[phonons alone in r2SCAN, at 300 K] MgSc5O8 (No. 166): electron mean free path at 300 K = 4.4 nm
[phonons alone in PBEsol, at 300 K] Tb2Ni6InAl9 (No. 191): electron mean free path at 300 K = 12.4 nm